α-cristobalite SiO2(101) with 4.9 single silanols per nm², band of the bend of OH bonded to Si (one mode per cell) at the reacting site after the step O-H* + Ir(EtCp)(cod) → O-Ir(cod)* + EtCpH (cod = 1,5-cyclooctadiene), 1.6 nm² cell; r²SCAN+rVV10 (remark: such values missed their lab check in r2SCAN+rVV10; the product may have lower forms); harm. freq.: 1050 cm-1